Calculated properties

crystal  space group  system  method  remark  result  measured
tetragonal AlGa2In5As8  I-4m2  -  HSE06  -  ΔH_f -0.39 eV/atom  -
NaBaB3O6  C2221  -  HSE06  -  calculated electronic band gap 6.37 eV  -
tetragonal In4Na2K3I9  I4/mmm  -  r2SCAN+rVV10  -  net spin moment 0.00 Bohr magnetons per atom  -
hexagonal Mo3InTe3(10-10) surface  P6_3/m  -  PET-MAD, on structures that it relaxed and DFT didn't  on (10−10), nearest to In and Te  E_a(H2O(g) dissociative adsorption, MLIP//MLIP) 1.23 eV; dissociation barrier of adsorbed H2O (MLIP, on MLIP-relaxed structures) 1.48 eV; H2O dissociation TS energy from a machine-learning potential on structures it optimized 1.23 eV; dissociative adsorption energy of H2O with fragments on neighboring sites, relaxed and evaluated with a machine-learned potential 1.16 eV  -
orthorhombic CaSrBN2Cl  Pnma  -  r2SCAN  -  crystallographic density D_x 3.28 g/cm3; decomposition energy (negative if stable) 107 meV/atom; atomization energy per atom 5.12 eV/atom  -
CsNi8Cu12Te4  P4/mmm  -  r2SCAN+rVV10  -  crystallographic density D_x 7.42 g/cm3; decomposition energy (negative if stable) 44 meV/atom; atomization energy per atom 4.08 eV/atom; DOS at E_F 0.38 per eV per atom  -
MnFeAl3Si  Amm2  -  r2SCAN  -  rigidity modulus 137 GPa; E 317 GPa  -
orthorhombic Sn3ZrO8  Cmmm  -  HSE06  -  calculated electronic band gap 3.78 eV  -
rhombohedral In2Pt2LaLi3  R-3m  -  r2SCAN  -  bulk modulus B_0 58 GPa  -
AgMg2AlS4  I-4  -  r2SCAN  -  rigidity modulus 21 GPa; E 58 GPa  -
orthorhombic K2InHF2S2(100) surface  C222_1  -  r2SCAN+rVV10  -  ionisation energy 6.25 eV  -
tetragonal SnRh6U  P4/mmm  -  r2SCAN  -  rigidity modulus 94 GPa; E 249 GPa  -
rhombohedral TcMo3V4(12-38) surface  R-3m  -  r2SCAN  -  surface energy γ 3.22 J/m²  -
orthorhombic Ta2ScC3(103) surface  Immm  slab: large  the study of adsorption in BEEF-vdW (on RPBE's structures)  -  Bayesian error estimate σ for the adsorption energy of hydrogen (BEEF-vdW) 0.11 eV  -
triclinic cupric oxide  P-1  -  r2SCAN+U+rVV10  -  crystallographic density D_x 6.63 g/cm3; decomposition energy (negative if stable) 47 meV/atom  CuO (monoclinic, C2/c): density = 6.4 g/cm³ (298 K)
orthorhombic BiCs3S4(021) surface  Pnma  -  r2SCAN  -  ionisation energy 4.09 eV  -